DFT results

COZr₂ (R3̄m, no. 166), +0.5% [0001] uniaxial strain by r2SCAN => volume 12.7 Å³/atom